First-principles data

[DFT (r2SCAN)] tetragonal Fe₃Pd₄Ni [#139]: theoretical energy band gap = 0.0 eV